{"formula": "tetragonal Pt2Si(103)", "sg": "I4/mmm", "case": "outer planes as cut: Pt/Si/Pt/Pt at depths of 0.0/0.4/0.9/1.8 Å, axes: 4.0 × 4.0 × 6.0 Å", "xc": "rev-vdW-DF2", "remark": "not checked against measurements", "workfunction [eV]": 5.3, "experiment": "Pt2Si (I4/mmm): work function 5.6 eV (approximate mid-value of reported values)"}
{"formula": "the aqueous cleavage of the Si-N bond of Si(NHSiH3)2F-NHSiH3 (a cluster model of silicon nitride) by H3PO4", "case": "3 further explicit waters, etchant at 1 mol/L, associative path", "xc": "ωB97M-V/SMD//B3LYP-D4", "remark": "this method missed its lab check; the change with temperature is unreliable; ωB97M-V's Si-N barriers are far below those from measured etch rates", "overall free-energy barrier ΔG‡ (80 °C, largest climb from the reactants or any earlier minimum) [kJ/mol]": 54.1, "base-10 logarithm of the per-bond Eyring rate in s⁻¹ at 80 °C and an etchant concentration of 1 mol L⁻¹": 4.9, "overall free-energy barrier ΔG‡ (160 °C, largest climb from the reactants or any earlier minimum) [kJ/mol]": 72.4, "base-10 logarithm of the per-bond Eyring rate in s⁻¹ at 160 °C and an etchant concentration of 1 mol L⁻¹": 4.2}
{"formula": "F⁻ formation from gaseous WF2(NH2) by electron-induced ion-pair dissociation, leaving WF(NH2)⁺", "xc": "r2SCAN-D4//ωB97X-D3(BJ)", "remark": "not checked against measurements; a ground state's spin is unsure", "0 K thermochemical limit for the reaction [eV]": 9.90}
{"formula": "initially clean amorphous Al2O3 with 9.9 O atoms per nm² each replaced by 2 F", "case": "reaction O(surface) + 2 HF(g) → 2 F(surface) + H2O(g), periodic surface cell, 1.11 nm² in area", "xc": "rev-vdW-DF2//r2SCAN+rVV10", "remark": "not checked against measurements; a rebuilt layer, which a real surface needn't reach; one patch of a glass that a learned potential made; the slab may be too thin", "mean energy of reaction for building up this coverage from zero [eV]": -1.66, "avg. reaction energy, initial coverage 7.2 nm⁻², final coverage as stated [eV]": -1.29}
{"formula": "amorphous In-Ga-Zn oxide (In:Ga:Zn = 2:1:3)", "case": "Zn atom (neighbours O at 1.90, 1.98 and 1.98 Å; H at 1.76 Å; nearest metal Zn at 2.99 Å; 1.76 Å from the defect) at an O vacancy holding one H (charge -1; as H on metal; the missing O was bonded to 2 In and 2 Zn; nearest metals Zn at 1.9 Å, In at 1.9 Å, Zn at 2.3 Å, In at 2.6 Å and Zn at 3.7 Å)", "xc": "r2SCAN ΔSCF", "remark": "not checked against measurements; a learned potential made the glass; it may ionize in a larger cell; metals trap two of the electrons, and in HSE06 such forms are almost never as stable as charge +1; without the cell's charged background, about 0.2 eV higher per unit of positive charge", "XPS chemical shift ΔEb of the Zn 2p level relative to its mean in the defect-free film [eV]": 0.50}
{"formula": "amorphous InGaZnO4 (cooled at 3 K/ps)", "case": "H atom (of a hydroxyl; nearest O at 0.969 and 2.49 Å; its O has Ga at 1.87 Å (which has 4 O), Zn at 2.01 Å (4 O)) at interstitial H (charge -1; as a hydroxyl; nearest metals Ga at 2.4 Å, Zn at 2.5 Å, Zn at 2.9 Å, Zn at 2.9 Å and Ga at 3.1 Å)", "xc": "HSE06 on r2SCAN geometries", "remark": "such values missed their lab check, which had only other elements; a learned potential made the glass; metals trap two of the electrons, and in HSE06 such forms are almost never as stable as charge +1", "²H quadrupolar coupling constant (C_Q) [MHz]": 0.292, "EFG asymmetry parameter η": 0.05}
{"formula": "substitutional Si at a site 3.7 Å below the Cu(110) surface", "xc": "rev-vdW-DF2", "remark": "this method missed its lab check on pure metals", "Si_Cu defect formation energy with chemical potentials from solid Si and solid Cu [eV]": -0.20}
{"formula": "polar o-HfO2 co-doped on the cation sublattice with Lu (12.5%) and Ta (12.5%)", "case": "stress-free, single Hf24Lu4Ta4O64 special quasirandom structure, collective polarization reversal through the Pbcm intermediate with oxygen crossing the cation planes", "xc": "DFT-LDA", "remark": "the same calculation in r2SCAN+rVV10 missed its lab check; real films switch at far lower fields", "homogeneous-switching coercive field from the path's steepest slope, forward [MV/cm]": 18.8, "intrinsic coercive field from the maximum slope of the switching path, backward [MV/cm]": 19.7}
{"formula": "amorphous phase of In-Ga-Zn-O with 3:2:1 cation stoichiometry", "case": "O atom (bonded to 2 In, 1 Ga and 1 Zn; 3.90 Å from the defect) at an O vacancy (charge +2; the missing O was bonded to 3 In and 1 Ga; nearest metals In at 2.1 Å, In at 2.5 Å, In at 2.5 Å, Ga at 2.8 Å and Ga at 3.7 Å)", "xc": "HSE06 on r2SCAN geometries", "remark": "such values missed their lab check; a learned potential made the glass", "oxygen-17 quadrupolar coupling C_Q [MHz]": -2.79}
{"formula": "the gas-phase addition WOF4 + CH3OH → W(CH3O)(OH)F4", "xc": "CCSD(T)//ωB97X-D3(BJ)", "remark": "not checked against measurements", "reaction enthalpy ΔHr (298 K) [kJ/mol]": -38.5}
{"formula": "amorphous phase of In-Ga-Zn-O with 2:1:1 cation stoichiometry", "case": "O atom (bonded to 1 In, 1 Ga and 1 Zn; 2.74 Å from the defect) (the lower in coupling of 2 such) at an O vacancy (charge +2; the missing O was bonded to 1 In and 2 Ga; nearest metals In at 2.0 Å, Ga at 2.6 Å, Ga at 2.7 Å, Zn at 3.1 Å and Zn at 3.3 Å)", "xc": "r2SCAN meta-GGA", "remark": "such values missed their lab check; a learned potential made the glass", "oxygen-17 quadrupolar coupling C_Q [MHz]": 4.62, "EFG asymmetry parameter η": 0.81}
{"formula": "SiF adsorbed on Pt(111)", "case": "slab area 1.29 × 10⁻¹⁴ cm² per cell", "xc": "optB88-vdW//rev-vdW-DF2", "remark": "the surface itself rearranges", "adlayer energy of formation normalized per adsorbate, 7.0 adsorbates per nm², reference gases HF, SiH4 and H2 [eV]": -3.17}
{"formula": "cyclo[C(CH(CH3)2)CH2CH2C(CH3)CHCH](ads) on Ru(0001)", "xc": "r2SCAN+rVV10//rev-vdW-DF2", "remark": "the same calculation in rev-vdW-DF2 missed its lab check", "chemisorption or physisorption energy (negative if bound) [eV]": -2.97, "formation energy (reference species: CH4(g), H2(g)) [eV]": 6.85}
{"formula": "the gas-phase dissociative ionization e⁻ + CuH(hfac) → Cu(hfac) + H⁺ + 2 e⁻", "case": "hfac: hexafluoroacetylacetonato", "xc": "r2SCAN-D4//ωB97X-D3(BJ)", "remark": "not checked against measurements", "0 K thermochemical limit for the reaction [eV]": 15.71}
{"formula": "SF6 adsorbed on TiN(111), with a full layer of NH in the places of the next N", "case": "coverage 1.08 per nm², reacted: split into SF4 (unbound) and 2 × F (on Ti), 2 S-F bonds opened", "xc": "rev-vdW-DF2", "remark": "not checked against measurements; an idealized termination; other products may be lower", "reactive chemisorption energy, gas-phase reference (negative = exothermic) [eV]": -3.09}
{"formula": "amorphous SiO2 (OH/Si = 1/6, modeled as Si36O75H6)", "case": "one CO molecule, site of lowest insertion energy in one supercell, nearest atom of the unperturbed glass 3 Å from its center, tightest contact O–O 3.06 Å, thermal motion neglected", "xc": "r2SCAN+rVV10", "remark": "the glass is a bond-switching model", "q_Bader(molecule) [e]": 0.00, "guest molecule bond length [Å]": 1.137, "greatest distance moved by any atom of the glass [Å]": 0.96, "glass deformation energy E_def [eV]": 0.03}
{"formula": "initially clean wurtzite ZnO(10-10) surface after adsorption of 1.5 H atoms per nm²", "case": "periodic surface cell, 1.34 nm² in area", "xc": "r2SCAN+rVV10", "remark": "from a provisional projection", "mean H-O ICOHP for added H bonded to 1 O [eV]": -9.34, "average covalent bond order ICOBI between H and O for newly added H bonded to 1 O": 0.80}
{"formula": "dissociative electron attachment to gas-phase PH2(CF3) producing PH2⁻ and CF3", "xc": "ωB97M-V//ωB97X-D3(BJ)", "remark": "not checked against measurements", "0 K thermochemical limit for the reaction [eV]": 1.93}
{"formula": "B_Si defect 0.4 Å beneath the Sc-terminated (010) surface of ScSi", "case": "axes c < a < b", "xc": "BEEF-vdW on rescaled rev-vdW-DF2 geometries", "remark": "the same calculation in rev-vdW-DF2 missed its lab check on pure metals; run without spin, though it may be magnetic; reference state: run without spin, though it may be magnetic", "energy change on moving the impurity to this site from an equivalent site 5.4 Å below the surface [eV]": -0.06}
{"formula": "amorphous phase of In-Ga-Zn-O with 1:3:6 cation stoichiometry", "case": "Zn atom (neighbours O at 1.90, 1.92, 1.96 and 2.40 Å; nearest metal Ga at 2.96 Å; 4.17 Å from the defect) at an O vacancy holding one H (charge 0; as H on metal; the missing O was bonded to 2 Ga and 1 Zn; nearest metals Ga at 1.8 Å, Zn at 2.0 Å, Ga at 2.4 Å, Zn at 2.5 Å and Zn at 3.1 Å)", "xc": "LAK on r2SCAN geometries", "remark": "a learned potential made the glass; it may ionize in a larger cell; this form is never the stable one in HSE06", "site-projected s spin magnetisation (PAW sphere) [electrons]": 0.004, "p contribution to the atom's net spin in its projector augmented-wave (PAW) sphere [electrons]": 0.003, "local d spin magnetization in the PAW sphere [electrons]": 0.001}
{"formula": "fourth transition state in the aqueous cleavage of the Si-O bond of Si(OSiH3)2(OH)-OSiH3 (a cluster model of SiO2) by NH3", "case": "3 further explicit waters, etchant at 1 mol/L, associative path; at this point: Si-O breaks", "xc": "ωB97M-V/SMD//B3LYP-D4", "Wiberg bond index (WBI) for the Si-O bond to the departing group": 0.18, "intrinsic atomic orbital (IAO) charge on the Si center [e]": 1.82, "q_IAO(leaving O) [e]": -0.87}
{"formula": "triclinic HfZrO4", "sg": "P-1", "case": "point defect F_i, ordered phase of the alloy", "xc": "HSE06 hybrid DFT", "remark": "a lower state may be missing; the guest may have taken a host atom's site; the host's gap may be too narrow; this method missed its lab check", "ε(+1/-1) − Ev [eV]": 1.93, "Ec − ε(+1/-1) [eV]": 3.52}
{"formula": "CH3CHCH2* → CH3CHCH* + H* on the Si-terminated Mo3Si(110) surface", "xc": "harmonic transition-state theory on rev-vdW-DF2", "remark": "this method missed its lab check on barriers", "log10 of the rate constant of the forward reaction in s⁻¹ at 200 °C": 7.1, "log10 of the rate constant of the forward reaction in s⁻¹ at 300 °C": 8.1, "log10 of the rate constant of the forward reaction in s⁻¹ at 400 °C": 8.7, "log10 kb (s⁻¹ per site, unit coverages) at 300 °C": 8.0, "reactive sticking coefficient at 300 °C (log10)": -3.3}
{"formula": "short-circuited Mo(110)/Pca2_1-Hf0.5Zr0.5O2(001)/Mo(110) heterostructure", "case": "abrupt-interface single-domain slab with 8 cation planes, ordered cation arrangement, film lattice imposed in plane on bcc Mo, zero of polarization at cubic fluorite, 1/2 N inserted at the top interface per topmost cation, P toward the top electrode", "xc": "PBEsol on r2SCAN+rVV10 geometries", "remark": "the same calculation in HSE06 missed its lab check", "electron SBH at the interface on the tail side of the polarization vector [eV]": 1.39, "electron SBH at the interface on the head side of the polarization vector [eV]": 1.35, "hole barrier Φh at the interface with negative bound polarization charge [eV]": 2.66, "hole Schottky barrier height with polarization pointing toward the interface [eV]": 2.70}